Calculated properties

adsorbate-free Mo(110), surface Mo atom (bonded to 10 Mo, and to Ti and Br of the adsorbate; 0.1 Å below the adsorbate-free surface's top heavy atom; one of 2 alike) beside intact adsorbed TiBr4, coverage 0.89 per nm²
functional: r2SCAN ΔSCF on r2SCAN+rVV10 geometries
remark: its lab check passed, but had no case like this; partly dissociated, with a bond stretched by over 18%; at best metastable, as a reacted form is lower
core-level Mo 3d5/2 binding energy (from the Fermi level, calibrated to one measured line): 227.46 eV
core-level Mo 3d5/2 binding-energy shift (relative to the substrate's own line): -0.44 eV
initial-state part of the Mo 3d5/2 shift (relative to the substrate's own line): -0.39 eV
final-state (screening) part of the Mo 3d5/2 shift (relative to the substrate's own line): -0.05 eV

freestanding Hf0.5Zr0.5O2 membrane with (101) faces and 6 cation layers, derived from the tetragonal P42/nmc polymorph, indexed on a 3.6 × 3.6 × 5.2 Å cell, Hf and Zr in alternate planes, bare, doped with 1 Be for Hf and 1 O vacancy per 45 Å² cell, dopants in the second cation layer
functional: one-shot HSE06 on r2SCAN+rVV10 orbitals and geometries
remark: not checked against measurements; the doped film is only metastable; the k-mesh can miss a band edge
ionisation energy (face near the dopants): 7.00 eV
ionisation energy (far face): 7.89 eV
electron affinity (face near the dopants): 1.50 eV
electron affinity (far face): 2.40 eV
theoretical band gap (counting any surface states): 5.50 eV

reaction TiCp2* + H* → Ti(Cp)* + CpH* on Si/Ti-terminated Ti5Si3(0001)
functional: rev-vdW-DF2
remark: this method puts whole depositions too far uphill; the program warned about an electronic state
reaction energy (each species adsorbed separately): 1.16 eV

2H-AlN, Fe-for-Al substitution, net spin 5 μB at charge 0 and 4 μB at charge -1
functional: DD-r2SCAN
remark: such values missed their lab check
emission width at 0 K (electron capture at charge 0): 0.60 eV
emission width at 0 K (hole capture at charge -1): 0.60 eV

hydroxylated low-cristobalite SiO2(101) with 4.9 non-geminal silanols per nm², etch step (*O)3Si(OH) + HF(g) + NH3(g) → (*O)2SiF(OH) + *OH + NH3(g) (HF breaking the Si-O back bond, with NH3 as the proton's relay), 1.63 nm² cell
functional: RPBE//r2SCAN+rVV10
remark: not checked against measurements; the product is barely a minimum
reaction energy (from the separated reactants to the adsorbed products, before desorption): 0.39 eV

the reaction CH3CH2I* → CH2CH2I* + H* on Ru(0001) precovered with 2.9 PF3 per nm², 1.02 nm² cell
functional: rev-vdW-DF2
remark: this method missed its lab check on clean surfaces' barriers; an adsorbed state may be short-lived
reverse activation barrier from the separately adsorbed products: 0.99 eV

monoclinic HfO2, complex formed by a S-for-O substitution and the H interstitial, on the O site with 3 Hf neighbours at a mean 2.08 Å, net spin 0 μB at charge +1 and 1 μB at charge 0
functional: r²SCAN
remark: one charge is never the lowest (negative U); the host also self-traps holes; such energies were too low in their lab check
vertical emission energy if radiative (hole capture at charge 0): 3.76 eV

amorphous indium gallium zinc oxide with an atomic ratio of In:Ga:Zn = 2:1:2, In atom (bonded to 5 O; 3.22 Å from the defect) at interstitial H (charge +1; as a hydroxyl; nearest metals In at 2.6 Å, In at 2.7 Å, Ga at 2.7 Å, In at 2.8 Å and In at 3.0 Å)
functional: r²SCAN
remark: such values missed their lab check, which had only other elements; a learned potential made the glass
quadrupole coupling C_Q of ¹¹⁵In: -239 MHz
field-gradient asymmetry η: 0.62

monoclinic ZrO2 in P21/c, Au on Zr's site, charge -3
functional: r²SCAN
Bader charge of O (one atom 2.0 Å from the defect's centre): -1.17 e
Bader charge of O (one atom 2.2 Å from the defect's centre): -1.14 e
Bader charge of O (one atom 2.4 Å from the defect's centre): -1.30 e
Bader charge of O (one atom 2.5 Å from the defect's centre): -1.23 e
Bader charge of O (mean over 2 atoms 2.8 Å from the defect's centre): -1.29 e
Bader charge of O (one atom 3.0 Å from the defect's centre): -1.31 e

amorphous indium gallium zinc oxide with an atomic ratio of In:Ga:Zn = 3:1:1, In atom (bonded to 4 O; to 5 O without the defect; 2.54 Å from the defect) at an O vacancy (charge +2; the missing O was bonded to 3 In; nearest metals In at 2.4 Å, In at 2.5 Å, In at 3.0 Å, Zn at 3.1 Å and In at 3.2 Å)
functional: r²SCAN
remark: such values missed their lab check, which had only other elements; a learned potential made the glass
quadrupole coupling C_Q of ¹¹⁵In: 200 MHz
field-gradient asymmetry η: 0.43

amorphous indium gallium zinc oxide with an atomic ratio of In:Ga:Zn = 3:2:1, In atom (bonded to 5 O and 1 H; to 6 O without the defect; 2.02 Å from the defect) at an O vacancy holding one H (charge +1; as H on metal; the missing O was bonded to 1 In, 1 Ga and 1 Zn; nearest metals Ga at 1.8 Å, In at 2.1 Å, Zn at 2.3 Å, Ga at 3.1 Å and In at 3.7 Å)
functional: r²SCAN
remark: such values missed their lab check, which had only other elements; a learned potential made the glass
quadrupole coupling C_Q of ¹¹⁵In: 186 MHz
field-gradient asymmetry η: 0.40

α-Al2O3 in R-3c, La on Al's site next to interstitial H, charge 0, spin 1/2, about C1 symmetry, nucleus: O with 4 Al at 1.85 to 1.98 Å and 1 H at 2.08 Å, 2.08 Å from the atom with the most spin
functional: r2SCAN on HSE06 geometries
remark: this charge is never the stable one
quadrupole coupling eQVzz/h of ¹⁷O: 2.15 MHz
net spin on the atom (in its Voronoi cell): 0.046 electrons

CuAu-I ordered InGaAs2 in P-4m2, Au on Ga's site, net spin 0 μB at charge 0 and 1 μB at charge -1
functional: HSE06
remark: the spin is unsure; such values missed their lab check
emission width at 0 K (electron capture at charge 0): 0.09 eV
emission width at 0 K (hole capture at charge -1): 0.08 eV

amorphous In-Ga-Zn oxide (In:Ga:Zn = 1:1:4), Zn atom (bonded to 4 O; 3.82 Å from the defect) at an O vacancy with one H 3.8 Å away (charge -1; as H on metal; the missing O was bonded to 1 In, 1 Ga and 2 Zn; the metals nearest to the vacant site are Zn at 1.6 Å, In at 1.6 Å, Zn at 2.1 Å, Zn at 2.4 Å and Ga at 2.9 Å)
functional: LAK on r2SCAN geometries
remark: such values missed their lab check; a learned potential made the glass; it may ionize in a larger cell; metals trap two of the electrons, and in HSE06 such forms are almost never as stable as charge +1
quadrupole coupling C_Q of ⁶⁷Zn: -15.3 MHz

zinc-blende InP in F-43m, Rh on In's site, charge +2, atom: P with 1 Rh at 2.27 Å and 3 In at 2.65 Å, 2.3 Å from the defect
functional: r²SCAN
Bader charge of P (ground state): -0.50 e
change in the Bader charge of P (from the perfect crystal): 0.32 e

interstitial O in amorphous InGaZnO4 of low density (5.53 g/cm³), at a site where it rests at charge 0 as a peroxide ion, with O bonded to Zn at 1.89 Å, In at 2.10 Å, and O bonded to Ga at 1.88 Å, Zn at 2.13 Å
functional: HSE06
remark: a learned potential made the glass; not checked against measurements, and a related check on crystals missed; one site in one model
transition level above valence band (0/-2): 1.33 eV

thermal ALD of MoSi2 on Mo/Si-terminated tetragonal MoSi2(110) from MoO2Br2, then SiH3Cl, doses: 10 Pa for 2 s then 100 Pa for 10 s, with 5 s purges
functional: a mean-field microkinetic model on rev-vdW-DF2 (worse than guessing on published processes)
remark: this model missed its lab check; some by-products' volatility is assumed; no growth of MoSi2, with solid SiO2 favoured; that may be false, as this functional puts deposition too far uphill
net Mo growth per cycle (100 °C): 0.00 atoms/nm²
net Si growth per cycle (100 °C): 0.00 atoms/nm²
net Mo growth per cycle (200 °C): 0.0051 atoms/nm²
net Si growth per cycle (200 °C): 0.010 atoms/nm²
net Mo growth per cycle (300 °C): 0.00 atoms/nm²
net Si growth per cycle (300 °C): 0.00 atoms/nm²

added Sb atom in hydrogenated amorphous silicon carbide with 42% H (SiC:H), charge 0, mean over cells' lowest sites
functional: PBEsol on r2SCAN geometries
remark: not checked against measurements; the glass is a bond-switching model
solution energy (against bulk Sb): 1.78 eV
solution energy (against a free Sb atom): -1.32 eV

reactant-side complex (gas-phase oxidative addition, RhCl(CO)2 + Cl2 → RhCl3(CO)2), singlet
functional: ωB97M-V//ωB97X-D3(BJ)
remark: not checked against measurements
enthalpy at 298 K relative to the separated reactants: -61.5 kJ/mol

MgO in No. 225, Al interstitial, charge +1, no free-carrier scattering, 1e20 defects/cm³
functional: HSE06 (partly with r2SCAN force constants) + T-matrix and Boltzmann transport
remark: the same calculation in r2SCAN missed its lab check on dopants that give free carriers; the defect's scattering is probably a little low
lattice thermal conductivity at 200 K: 40.9 W/(m K)
lattice thermal conductivity at 400 K: 24.6 W/(m K)
lattice thermal conductivity at 600 K: 17.5 W/(m K)

Rh in Fm-3m, solute Ag on the (111) surface, unreconstructed, with the B step (close-packed, with a triangular microfacet), on the vicinal (332) surface with terraces 12.3 Å wide, one Ag per 8.0 Å of step
functional: PBEsol
remark: the same calculation in r2SCAN+rVV10 missed its lab check
binding energy to the step (from its best terrace site to its best step site, positive if it gathers at steps): 0.38 eV
change in the step energy per length (on moving the Ag from the terrace to the step): -47 meV/Å
log10 of the ratio of its best step site's occupancy to its best terrace site's (dilute Boltzmann estimate at 25 °C): 6.3
log10 of the ratio of its best step site's occupancy to its best terrace site's (dilute Boltzmann estimate at 200 °C): 4.0
log10 of the ratio of its best step site's occupancy to its best terrace site's (dilute Boltzmann estimate at 400 °C): 2.8

anatase TiO2 with 1 Zn for Ti and 2 Ta for Ti in 16 formula units, lowest arrangement found, stress-free, space group P-4m2, the ideal anatase cell's axes a ≤ b
functional: PBEsol on r2SCAN+rVV10 geometries
remark: not checked against measurements
mean Born effective charge of Ta along a: 6.54 e
mean Born effective charge of Ta along b: 6.54 e
mean Born effective charge of Ta along c: 6.78 e
mean Born effective charge of O along a: -3.15 e
mean Born effective charge of O along b: -3.15 e
mean Born effective charge of O along c: -2.74 e

substitutional chlorine impurity (Cl_O) in an amorphous oxide of In and Ga in the atomic ratio 1:2, at an O site originally bonded to Ga at 1.87 Å, Ga at 1.88 Å, Ga at 2.04 Å
functional: DD-PBE0
remark: a learned potential made the glass; not checked against measurements; one site in one model
Fermi level, counted upwards from the conduction band minimum, at which the ion takes two electrons and parts into a neutral O vacancy and a distant ion (charge +1): 0.17 eV

zinc-blende BP, Mo-for-B substitution, neutral, 1 unpaired electron, 1e20 defects/cm³
functional: r2SCAN + T-matrix and Boltzmann transport
remark: this method missed its lab check; leaves out scattering by the defect's spin or reorientation; rough, as its electronic state depends on the k-points
mean phonon-defect scattering rate from the mass change alone (1.5 THz): 0.30 ns⁻¹
mean phonon-defect scattering rate from the mass change alone (2 THz): 1.1 ns⁻¹
mean phonon-defect scattering rate from the mass change alone (3 THz): 9.5 ns⁻¹
mean phonon-defect scattering rate from the mass change alone (4 THz): 84 ns⁻¹
mean phonon-defect scattering rate from the mass change alone (6 THz): 180 ns⁻¹
mean phonon-defect scattering rate from the mass change alone (8 THz): 80 ns⁻¹

HfF4(100) surface, ligand transfer F* + AlH(CH3)2 → H* + AlF(CH3)2, which hands H to a top Hf atom (originally bonded to 6 F), 1.52 nm² cell
functional: HSE06-D3(BJ)//r2SCAN+rVV10
remark: r2SCAN+rVV10 missed its lab check on barriers; a higher saddle may lie on the way; a lower path may exist
activation barrier (from the adsorbed state): 0.61 eV
transition-state energy (relative to the separated reactants): -1.24 eV
reverse barrier (from the adsorbed products): 0.32 eV
overall barrier (largest rise from any state to a later one, desorption included): 2.26 eV

diamond cubic Si in Fd-3m, Se on Si's site next to interstitial Ni, in its lowest form at each charge
functional: HSE06
lowest principal value of the elastic dipole (positive if it expands the crystal) (charge 0): 2.2 eV
middle principal value of the elastic dipole (positive if it expands the crystal) (charge 0): 2.8 eV
highest principal value of the elastic dipole (positive if it expands the crystal) (charge 0): 7.7 eV

gaseous Re(NMe2), name: (dimethylamido)rhenium
functional: binary-encounter-Bethe (BEB) theory on G0W0 levels//ωB97X-D3(BJ)
remark: not checked against measurements
peak total electron-impact ionization cross section: 16.4 Å²
electron energy at the peak of the ionization cross section: 65 eV

β-Ga2O3 in No. 12, Co-for-Ga substitution, on the Ga site with 6 O neighbours at a mean 2.00 Å, net spin 2 μB at charge 0 and 3 μB at charge -1, in a metastable form at charge 0
functional: HSE06
remark: a lower electronic state was found; such barriers missed their lab check, and real ones can be far lower
classical capture barrier from the configuration-coordinate curves (electron capture at charge 0): 0.13 eV
Marcus capture barrier (electron capture at charge 0): 0.15 eV

Al3O3N (amorphous), reaction Al-O + H2 → Al-H + H-O of one molecule with one Al-O bond, at one 1.74 Å bond picked for a low transition state, with the attacked Al bonded to 3 O and 1 N, and the leaving O to 3 Al at angles of 117° and 126° to the bond, before the molecule comes
functional: r2SCAN+rVV10
remark: a learned potential made the glass
Bader charge of the attacked Al: 2.47 e
Bader charge of the leaving O: -1.66 e

amorphous indium gallium zinc oxide with an atomic ratio of In:Ga:Zn = 1:1:2, O atom (of a hydroxyl; neighbours Ga at 1.85 Å (which has 4 O), In at 2.16 Å (5 O); H at 0.990 Å; 0.99 Å from the defect) at interstitial H (charge +1; as a hydroxyl; nearest metals Ga at 2.4 Å, Ga at 2.6 Å, In at 2.8 Å, Zn at 3.1 Å and In at 3.3 Å), 1 eV broadening, energy scale calibrated to ZnO's measured peak
functional: r2SCAN with a full core hole
remark: not checked against measurements; a learned potential made the glass
peak cross-section of the O K-edge absorption (1st of 2 peaks): 0.86 Mb
peak cross-section of the O K-edge absorption (2nd of 2 peaks): 1.25 Mb

vapor-phase ligand metathesis of InH(CH3)2 with SiH4 giving InH2(CH3) and SiH3CH3
functional: CCSD(T)//ωB97X-D3(BJ)
remark: not checked against measurements
reaction enthalpy at 298 K: -14.1 kJ/mol

HfZrO4 in Pc, Ga on Hf's site next to N on O's site, polar orthorhombic phase, Hf and Zr in alternate (001) planes, charge +3, spin 1/2, on the O site with 1 Hf and 2 Zr at a mean 2.11 Å, about C1 symmetry, nucleus: Hf with 7 O at 2.09 to 2.27 Å, 2.98 Å from the atom with the most spin
functional: HSE06
net spin on the atom (in its Voronoi cell): 0.006 electrons
net p spin on the atom (in its PAW sphere): 0.001 electrons
net d spin on the atom (in its PAW sphere): 0.005 electrons